DFT results

formula & symmetry & case & theory & remark & result \\
\hline
Pb$_{2}$HgNpO$_{6}$ (lead mercury neptunium oxide) & R3 & - & r2SCAN & - & electron effective mass in the ab plane 2.1 m₀; m$_{e}$* along c 0.84 m₀ \\
Sr3ScRhO6 & R-3c & - & r2SCAN & - & shear modulus μ 69.9 GPa; Young's modulus E 177 GPa; Poisson coefficient 0.26; calculated density 5.64 g/cm³; bulk modulus of elasticity 124 GPa; universal elastic anisotropy (A$_{U}$) 0.25 \\
Hg$_{2}$Tl$_{6}$Te$_{3}$ (mercury thallium telluride) & P$\bar{1}$ & - & r2SCAN+rVV10 & - & real permittivity ε′ at 633 nm 11; imaginary part of the relative permittivity at 633 nm 28 \\
BaCo$_{2}$V$_{2}$O$_{8}$ (barium cobalt vanadium oxide) & R$\bar{3}$ & - & r2SCAN+U & - & E$_{form}$ -2.3 eV atom⁻¹ \\
intermetallic In$_{7}$Sn$_{3}$Bi$_{2}$ & P2/m & 119Sn Mössbauer spectrum & r2SCAN & - & site-averaged isomer shift δ$_{IS}$ (CaSnO$_{3}$ or SnO$_{2}$ reference) 2.82 mm/s \\
intermetallic MgHfPdZn & F$\bar{4}$3m & - & r2SCAN & - & ratio of absorption cross-section to particle volume for a small sphere suspended in water at wavelengths of 400 to 700 nm 22 μm²/μm³; ratio of absorption cross-section to particle volume for a small sphere suspended in water at wavelengths of 700 to 1350 nm 5.8 μm²/μm³ \\
CoPtGe$_{2}$ (cobalt platinum germanide) & Pmc2$_{1}$ & - & r2SCAN & - & lightness (L*) 78; CIELAB a* 0.00; colour coordinate b* 4; metric chroma C*$_{ab}$ 4 \\
intermetallic TaV$_{5}$Mo$_{4}$ & P4/mmm & - & r2SCAN & - & DOS at E$_{F}$ 0.94 per eV per atom \\
intermetallic LaZnBi$_{2}$ & I4/mmm & - & r2SCAN+rVV10 & elastically unstable & elastic modulus c$_{11}$ 63.4 GPa; elastic modulus c$_{12}$ 64.9 GPa; elastic modulus c$_{13}$ 43.8 GPa; elastic modulus c$_{33}$ 62.0 GPa; elastic modulus c$_{44}$ 34.5 GPa; elastic modulus c$_{66}$ 25.0 GPa \\
Na2Pt3In & R-3m & - & r2SCAN & - & V$_{zz}$ at the Na nucleus -0.16 ×10²¹ V/m²; η$_{Q}$(Na) 0.00; absolute value of the nuclear quadrupole coupling constant of sodium 0.410 MHz; highest zero-field quadrupole resonance frequency of the Na nuclei 0.205 MHz; V$_{zz}$ at the In nucleus -21.8 ×10²¹ V/m²; η$_{Q}$(In) 0.00 \\
SrAu4Zn2 & I4/mmm & - & r2SCAN & - & position of the reflectivity dip 720 nm; reflectance at the dip minimum 63 % \\
MnFeF$_{4}$ (manganese iron fluoride) & P2$_{1}$/c & - & r2SCAN+U & - & maximum spin moment within an atomic sphere 4.24 Bohr magnetons; mean spin-splitting energy over the uppermost 1 eV of the occupied bands 0.023 eV; mean spin-splitting energy over the first 1 eV of the unoccupied bands 0.012 eV; E(best non-AM order) − E(best AM order) 5.0 meV per magnetic atom \\